Computed values

Compound; Space group; Case; Functional; Remark; Result
h-BN; P63/mmc; Al–vacancy defect pair (Al_B–V_N), using measured cell parameters, net charge +1; r2SCAN; such values missed their lab check, which had only other elements; "initial-state EB(defective) − EB(pristine) for B 1s, averaged over 2 atoms 1.9 Å from the defect center 2.17 eV; initial-state EB(defective) − EB(pristine) for B 1s, averaged over 2 atoms 2.7 Å from the defect center 0.51 eV; B 1s EB(defective) − EB(pristine) in the initial-state picture for an atom 2.9 Å from the defect centre 1.39 eV; initial-state EB(defective) − EB(pristine) for B 1s, averaged over 2 atoms 3.3 Å from the defect center 0.41 eV; B 1s EB(defective) − EB(pristine) in the initial-state picture for an atom 3.4 Å from the defect centre 1.33 eV"
clean β-Mo2N(001) slab; -; ordered monolayer of the carboxylic acid C9H18O2 (R-COOH → RCOO* + ½ H2, R = octyl), coverage 3.69 molecules nm⁻², 2 per surface cell; rev-vdW-DF2; "this kind of calculation missed its lab check; r2SCAN+rVV10's magnetism here may be an artefact; such changes were mostly too negative"; work function change upon coating -0.90 eV
GaP; -; Tc substitutional on Ga, charge -1, spin 1/2, about C3v symmetry, nucleus: Tc with 4 P at 2.29 to 2.33 Å, part of the defect and with the most spin; r2SCAN on HSE06 geometries; -; Voronoi spin population of the atom 0.499 electrons
Zn/W co-substituted GaN in the layered hexagonal phase, kept flat, with cation-site fractions of 37.5% and 12.5%, respectively; -; unstressed, disorder represented by a single Ga24Zn18W6N48 quasirandom cell; PBEsol; "not checked against measurements; an electronic state is unsure"; "a-axis length 3.343 Å; c-axis length 4.770 Å"
B2* dissociation into 2 B* on the Co/Si-terminated CoSi(100) surface; -; -; harmonic transition-state theory on RPBE//rev-vdW-DF2; "the surface itself rearranges; the saddle has no imaginary mode on a rigid slab"; "log10 k_fwd (s⁻¹) at 200 °C -6.4; log10 k_fwd (s⁻¹) at 300 °C -2.9; log10 k_fwd (s⁻¹) at 400 °C -0.5"
Si; -; Ge–N defect pair (Ge_Si–N_Si), total magnetization (μB): 1 for q = 0, 0 for q = -1; HISS; -; "configuration coordinate displacement ΔQ for the 0/-1 transition 2.88 amu^½ Å; largest atomic displacement between the 0 and -1 charge states 0.29 Å"
monoclinic HfO2; P21/c; Mg on Hf's site next to Ta on Hf's site, charge -1; r2SCAN; such values missed their lab check; "oxygen 1s initial-state core-level shift (CLS) in binding energy with respect to the pristine crystal, for the one atom with the lower value among 2 inequivalent types 3.1 Å from the center of the defect -0.61 eV; initial-state O 1s core-level binding energy shift relative to the pristine crystal for an atom 3.1 Å from the defect center (higher value of 2 inequivalent site types at that distance) -0.05 eV; O 1s EB(defective) − EB(pristine) in the initial-state picture for an atom 3.3 Å from the defect centre 0.01 eV; O 1s EB(defective) − EB(pristine) in the initial-state picture for an atom 3.4 Å from the defect centre -0.67 eV; O 1s EB(defective) − EB(pristine) in the initial-state picture for an atom 3.8 Å from the defect centre 0.01 eV; O 1s EB(defective) − EB(pristine) in the initial-state picture for an atom 4.0 Å from the defect centre -0.73 eV"
C_Si near the interface of SiO2 with the polar (0001) and (000-1) faces of 4H-SiC; -; depth 1.3 Å in a-SiO2 from interface 2 with the C face (000-1) of 4H-SiC, site with 4 O neighbours; TASK; "one site in one model; one charge is only metastable; the same calculation in HSE06 missed its lab check"; "E(+2/+1) − EV in terms of the 4H-SiC valence band edge -0.28 eV; E(+2/0) − EV in terms of the 4H-SiC valence band edge -0.17 eV; E(+1/0) − EV in terms of the 4H-SiC valence band edge -0.07 eV"
Ru on the Ni site at the (111) twin boundary in MnP-type NiSi; -; number of solute atoms per unit GB area = 0.88 nm⁻²; LAK + Landauer transport; "the same calculation in r2SCAN missed its lab check on pure metals' clean boundaries; may not be converged"; "segregation-induced change in GB specific resistance 0.050 fΩ m²; specific resistance 1.67 fΩ m²; mean electron reflection probability 50.4 %; Landauer conductance divided by cross-sectional area 0.3013 ×10¹⁵ S/m²"
Ru2Al3; I4/mmm; Sb on Ru's site, rich limits set by the pure elements or spontaneous vacancies, ignoring other compounds; optB86b-vdW on r2SCAN geometries; not checked against measurements; "defect formation energy of dissolved Sb, Ru-rich chemical potentials, bulk Sb reference 3.15 eV; defect formation energy of dissolved Sb, Al-rich chemical potentials, bulk Sb reference 1.48 eV"
the reaction Zr(CH3)2* → Zr(CH3)* + CH3* on Al-terminated D023-ZrAl3(110); -; -; rev-vdW-DF2; "this method missed its lab check; the saddle has no imaginary mode on a rigid slab"; energy barrier for the surface reaction from the adsorbed initial state 0.98 eV
the aqueous cleavage of the Si-O bond of Si(CH3)2-O in the ring Si(CH3)2O(SiH2O) (a cluster model of a low-k organosilicate) by water; -; 3 further explicit waters, in pure water, associative path; DLPNO-CCSD(T)/CBS//B3LYP-D4 plus ωB97M-V/SMD solvation; this method missed its lab check; "complexation free energy at 25 °C (reactant complex minus separated reactants) 24.9 kJ mol⁻¹; activation free energy from the separated reactants to the first transition state (Si–O bond formation) at 25 °C 34.3 kJ mol⁻¹; ΔG(separated reactants → intermediate adduct) at 25 °C 32.3 kJ mol⁻¹; ΔG of TS2 vs. separated reactants (Si–O cleavage, 25 °C) 59.5 kJ mol⁻¹; ΔGPC relative to isolated reactants (T = 25 °C) -79.0 kJ mol⁻¹"
MoSi2; I4/mmm; Ir in an interstitial position; optB86b-vdW on r2SCAN geometries; "not checked against measurements; may not be converged with the cell's size"; solution energy of Ir relative to bulk Ir 4.09 eV
Cu(P(CH3)3)(acac) adsorbed on Al/Cu-terminated θ-CuAl2(101); -; acac: acetylacetonate; rev-vdW-DF2; some starts fell apart, so it may be short-lived; "intramolecular Cu–P bond length of the adsorbed species 2.28 Å; longest intra-adsorbate C-P bond length 1.84 Å"
beta-Si3N4; P63/m; Tc on Si's site, net spin 2 μB at charge +1 and 1 μB at charge 0; HSE06 + one-dimensional multiphonon theory; such values missed their lab check badly, and real capture can be far faster; "direct multiphonon hole capture cross-section at room temperature, charge state 0 3.2e-19 cm²; direct multiphonon hole capture cross-section at 150 K, charge state 0 2.8e-19 cm²; direct multiphonon hole capture cross-section at 450 K, charge state 0 5.3e-19 cm²; direct multiphonon hole capture coefficient at room temperature for the defect in charge state 0 3.8e-12 cm³/s; apparent activation energy Eσ for hole capture at charge 0, from the cross-section near 300 K 0.02 eV"
BHF2 adsorbed on Rh(100); -; -; rev-vdW-DF2; "this method missed its lab check; some starts fell apart, so it may be short-lived"; "adsorbate binding energy (negative = attractive) -0.10 eV; formation energy relative to HF(g), BH3(g) and H2(g) -3.05 eV"
Sr/Ge co-substituted wurtzite AlN with cation-site fractions of 25% Sr and 25% Ge; -; unstressed, disorder represented by a single Al24Sr12Ge12N48 quasirandom cell; r2SCAN; -; longitudinal sound velocity v33^D 7.55 km/s
gaseous ScH(NEtMe)2⁻; -; doublet, anion of: bis(ethylmethylamido)hydridoscandium; ωB97X-D3(BJ); -; "r(Sc-H) (center to ligand) 1.922 Å; r(Sc-N) (center to ligand) 2.044 Å; smallest H–Sc–N valence angle 110 °; largest ∠H–Sc–N 112 °; ∠N–Sc–N 118 °"
zinc-blende GaAs; F-43m; O on As's site next to Sn on Ga's site, in its lowest form at each charge; HSE06; -; "change in defect formation energy at -1.5% volumetric strain under hydrostatic deformation, charge state 0 -81 meV; change in defect formation energy at +1.5% volumetric strain under hydrostatic deformation, charge state 0 75 meV; formation energy relative to the unstrained crystal at -2% biaxial strain in the (001) plane, most stable orientation, defect charge 0 -177 meV; formation energy relative to the unstrained crystal at +2% biaxial strain in the (001) plane, most stable orientation, defect charge 0 86 meV; formation enthalpy change of the defect in charge state 0 with uniaxial loading along [110] to -1% strain, preferred orientation -84 meV; formation enthalpy change of the defect in charge state 0 with uniaxial loading along [110] to +1% strain, preferred orientation -29 meV"
amorphous oxide of In and Zn in the atomic ratio 5:1; -; O atom (of those within 4 Å) whose 1s level changes most at an O vacancy (charge +2); r2SCAN with half a core hole; "such values missed their lab check; a learned potential made the glass; some sites aren't minima in HSE06; some sites include a lasting rearrangement of the glass"; "shift of the intensity-weighted mean energy of the oxygen K-edge absorption from the same atom's defect-free value, averaged across 34 sites -0.13 eV; minimum signed shift among 34 sites of the O K-edge NEXAFS centroid from that of the same atom in the defect-free cell -0.86 eV; O K-edge absorption centroid shift relative to the same atom without the defect, maximum over 34 sites 0.82 eV; O K-edge NEXAFS centroid shift scatter (1σ, N = 34 sites) 0.37 eV; mean O K-edge XAS centroid shift for the 4 sites bonded to 2 In and 1 Zn, relative to the same atom in the defect-free structure -0.12 eV; O K-edge NEXAFS centroid shift from the defect-free reference at the same atom, averaged over 7 sites with 3 In nearest neighbors -0.02 eV"
wurtzite AlN; P63mc; B on Al's site next to a vacancy of N, net spin 1 μB at charge +2 and 0 μB at charge +1; DD-r2SCAN; such values missed their lab check; "reorganization energy in charge state +2, from the optimized geometry of charge state +1 1.15 eV; Huang–Rhys S of the final charge state +2 after a vertical transition at the geometry of charge state +1 30; effective phonon energy ħΩ in charge state +2, along the +2/+1 configuration coordinate 34 meV; reorganization energy in charge state +1, from the optimized geometry of charge state +2 1.24 eV; Huang–Rhys S of the final charge state +1 after a vertical transition at the geometry of charge state +2 26; effective phonon energy ħΩ in charge state +1, along the +2/+1 configuration coordinate 43 meV"
amorphous oxide of Ga and Zn in the atomic ratio 2:1; -; O atom (neighbours Ga at 1.85 Å (which has 4 O), Ga at 1.86 Å (4 O), Ga at 1.98 Å (4 O)), melt-quench model no. 7, without defects; r2SCAN; "not checked against measurements; a learned potential made the glass"; initial-state oxygen 1s core-electron binding energy minus its mean value in the film without defects 0.58 eV
unmodified tantalum (110); -; ordered monolayer of the thiol C11H24S (R-SH → RS* + ½ H2, R = undecyl); BEEF-vdW on rev-vdW-DF2 geometries; this kind of calculation missed its lab check; packing density with the lowest energy per molecule among 3.72, 4.35 and 5.21 4.35 molecules/nm²
SiO2/Ge(001) interface with a nearby oxygen vacancy; -; depth 0.4 Å in Ge (interface 2), site coordinated by 2 Ge; HSE06; one site in one model; "net spin moment, q = 0 0.00 μB; closest Ge–Ge distance across the vacancy at charge 0 2.57 Å"
wurtzite ZnO doped with 25% Be on the cation sites; -; Zn36Be12O48 SQS (one configuration), (0001) film strained biaxially by -1%, homogeneous +P to -P or reverse switching through the layered hexagonal structure; HSE06 on r2SCAN+rVV10 geometries; -; calculated bandgap energy (at the transition state) 3.44 eV
diamond (C); -; substitutional Ag impurity, charge -1, spin 1, about C3v symmetry, nucleus: C with 4 C at 1.50 to 1.57 Å, 2.56 Å from the atom with the most spin, mean of 6 alike; HSE06; -; "A_iso(¹³C) -7.57 MHz; dipolar ¹³C hyperfine coupling constant T (A∥ = a_iso + 2T) 0.56 MHz; Voronoi spin population of the atom 0.005 electrons; spin-up minus spin-down s occupation in the atom's PAW sphere -0.002 electrons; local p-channel spin population (PAW-sphere projection) -0.009 electrons"
MgAl2O4 spinel; -; P substitutional on O; DD-RSH-CAM; -; "nearest-neighbour P–O distance, charge state +3 1.69 Å; off-center distance of the P dopant, charge state +3 1.16 Å; nearest-neighbour P–Mg distance, charge state +1 2.36 Å; off-center distance of the P dopant, charge state +1 0.58 Å; nearest-neighbour P–Al distance, charge state 0 2.27 Å; off-center distance of the P dopant, charge state 0 0.47 Å"
baddeleyite (ZrO2); -; Al–Sc defect pair (Al_Zr–Sc_Zr), charge -1, spin 1/2, about C1 symmetry, nucleus: Zr with 7 O at 2.06 to 2.31 Å, 4.01 Å from the atom with the most spin; PBEsol on HSE06 geometries; this charge is never the stable one; "quadrupolar coupling constant of ⁹¹Zr -36.4 MHz; Voronoi spin population of the atom -0.001 electrons"
amorphous HfO2/amorphous InGaZn4O7 heterostructure; -; "O atom (bonded to 1 H at 0.97 Å, 1 Zn at 1.96 Å and 1 Hf at 2.18 Å; bonded to the added H; 0.7 Å into the amorphous InGaZn4O7 from the interface) at an O vacancy with added 2 H (charge +4; 2.0 Å into the amorphous InGaZn4O7 from the interface) in a stack"; HSE06 ΔSCF; "atoms' shifts narrowly missed their lab check; one small model of the interface; includes a wider rearrangement of the stack; the passivant doesn't stay bonded at the defect"; O 1s core-level shift relative to the same atom in the defect-free structure 2.41 eV
zinc-blende InP; F-43m; Be on In's site next to Se on P's site, charge 0, C3v symmetry, local vibrational mode: the highest of 4, 2-fold degenerate; PBEsol at r2SCAN's lattice; -; harmonic frequency calculated in the 64-atom host supercell with one k-point 487 1/cm
Mg3CdTe4; P-43m; Ag in an interstitial position, ordered compound, μi set to the pure elements; HSE06; "a lower state may be missing; not checked against measurements"; "defect formation energy at mid-gap 0.67 eV; stable charge state q at midgap EF 1 e; formation energy in the +1 charge state with the Fermi level at the valence band maximum -0.71 eV"
aluminum at the Σ7 twist grain boundary on the (0001) plane of hcp ruthenium; -; number of solute atoms per unit GB area = 0.75 nm⁻²; PBEsol; the same calculation in r2SCAN missed its lab check; E_seg at the most stable site (reference: most stable site in bulk Ru, negative = bound) -0.58 eV